First-principles data

Compound, Symmetry, Theory, Shear modulus [GPa], Young's modulus [GPa]
Sc3In2N2, #164, DFT-r2SCAN, 71.4, 176
Sr4Ca2Pb2Mg3NiW4O24, #2, DFT-r2SCAN, 74, 190
Mg15Te4Se11, #4, DFT-r2SCAN, 16, 43
RbPSeS2, #71, r2SCAN+rVV10, 8, 21
Nd3SbTe3, P213, DFT-PBEsol, 38, 94
Mn9Al, #123, DFT-r2SCAN, 51, 127
In8As7PS32, P-4, r2SCAN+rVV10, 12, 32
NaCl-type scandium bismuthide, -, r2SCAN+rVV10, 38, 95
lithium tellurate, #91, DFT-r2SCAN, 46, 115
AlNbO3, #8, DFT-r2SCAN, 112, 284
Mg6SnSe8, #225, r2SCAN+rVV10, 40, 99
RbHfON, #129, r2SCAN+rVV10, 33, 86
HgWSe2, #187, r2SCAN+rVV10, 22, 57
Sr4RuO6, R-3c, DFT-r2SCAN, 56, 143
BaSr2V2O8, #166, DFT-r2SCAN, 40, 103
ZrGa2, #194, DFT-r2SCAN, 81, 200